Compound, Symmetry, Functional, avg. NN distance at the Al site (14 neighbors) [Å]
Al2Mo5, C2/m, r2SCAN, 2.910